Simulation summary

formula	symmetry	method	crystal density [g/cm^3]	average nearest-neighbor distance ⟨d_NN⟩ [angstrom]	unit cell dimension a [angstrom]	c-axis lattice parameter [angstrom]	mean bond length between the Cd site and its 12 nearest neighbours [angstrom]
CdHf5	P-62m	r2SCAN	12.74	3.105	5.455	5.083	3.126